Formula; Symmetry; Theory; Result
SrNiZn₁₁; C2/m, #12; r2SCAN; "Sr 4d partial density of states at the Fermi level per eV per Sr atom 1.05; Ni 3d partial density of states at the Fermi level per eV per Ni atom 0.76; Zn 3d partial density of states at the Fermi level per eV per Zn atom 0.009"
AgTaWO₆; P3̄1c, #163; r²SCAN with spin–orbit coupling; "VB spin splitting 0.00 meV; coefficient α of the SOC-induced valence-band spin splitting 0.00 eV Å; spin-orbit-induced spin splitting in the conduction band 0.00 meV; CB spin-splitting coefficient α 0.00 eV Å"
Ca₂ZrVO₆; P2₁/c, #14; r²SCAN+U; "hydrostatic pressure coefficient of the energy gap -9.3 meV/GPa; computed slope of E_g versus the natural logarithm of volume 1.64 eV; computed V(∂E_g^dir/∂V) 0.61 eV; d(log moment)/d(log volume) 0.37; B 177 GPa"
Ca4Mn3O3(BO3)3(CO3); P63; HSE06; computed band gap 3.34 eV
Y₆AsTe₅; C2/m, #12; r²SCAN+rVV10; elastic stiffness constant C46 21.7 GPa
CdNpVO₆; C2/c, #15; r²SCAN+U; "⟨V_Bader⟩(Cd) 14.8 Å³; ⟨V_Bader⟩(Np) 16.8 Å³; ⟨V_Bader⟩(V) 7.4 Å³; ⟨V_Bader⟩(O) 14.9 Å³"
Y₄Ga₃Si; Pmm2, #25; r2SCAN; "d(log moment)/d(log volume) 0.19; B 76.8 GPa"
MgNi₅P; P4/mmm, #123; r2SCAN; "imaginary part of the interband dielectric function at 3 eV 11; imaginary part of the interband dielectric function at 5 eV 6.3"